Formula; Symmetry; System; Functional; Remark; Compression modulus [GPa]
PbZn2O3; Immm; on the lattice of BaZn2O3; optB88-vdW; -; 100
orthorhombic Ni1 Pt1 Zn7; No. 42; -; DFT-r2SCAN; -; 124
IrCoCu2Al6; P-3m1; P-3m1 order with 33% unlike pairs; MACE-MPA-0 (machine-learned potential); -; 135
C6H21GaN3P; Cc; -; PET-OMAD-S+D3(BJ) (machine-learned potential); -; 7
trigonal Cs1 Cu2 P1 Rb1 Sb1; No. 164; -; DFT-PBEsol; -; 38
rhombohedral As1 Ga2 In2 Sb3; No. 166; -; DFT-r2SCAN; -; 61
B2 ScAg; -; -; DFT-r2SCAN; -; 89
tetragonal As1 Bi1 La2; No. 123; with the lattice vectors of Y₂AsBi; DFT-PBEsol; -; 114
rhombohedral Co4 Ga2 Mn1 V1; No. 166; R3̄m site ordering, fraction of unlike pairs = 50%; PET-OMat-S (machine-learned potential); -; 172
orthorhombic Al4 Ce2 Ga1 Si1; No. 38; -; DFT-PBEsol; -; 81
C18H19F2FeN6O3S2; Cc; -; r2SCAN+rVV10; doubtful: the run may have ended in a false, metastable or unconverged electronic or spin state; 17
tetragonal Cs3 Cu2 I1; No. 123; with the lattice vectors of Cs₃Au₂I; MACE-MPA-0+D3(BJ) (machine-learned potential); -; 11
Ni9ZnAs2; P4/mmm; -; SevenNet-0 (machine-learned potential); -; 160
Co2PtCu8; C2/m; -; MACE-MPA-0 (machine-learned potential); -; 144
rhombohedral Lu₆MoO₁₂; -; -; DFT-PBEsol; -; 160
tetragonal Fe1 Pt8; No. 139; -; SevenNet-l3i5 (machine-learned potential); -; 292